Simulation summary

[r²SCAN] SrAl3Ge (space group P4/mmm): volume = 22 Å^3/atom
[r²SCAN] Nb3Pd2Se2S4 (space group R3m), without spin polarization: formation energy from the elements = -0.9 eV atom⁻¹